Computed values

| crystal | space group | functional | remark | ΔE_mix vs. R-3m Cs4Au7Sn2 and R-3m Rb4Au7Sn2 [meV atom⁻¹] |
|---|---|---|---|---|
| intermetallic Cs2Rb2Au7Sn2 | R3m | GGA-PBE | doubtful: it includes the strain energy of another functional's geometry | 0.570 |